According to PBE, the (10-10) C14 Laves phase Au2K surface (P63/mmc) (slab thickness = 10.0 Å) has a surface energy per unit area of 0.33 J m-2.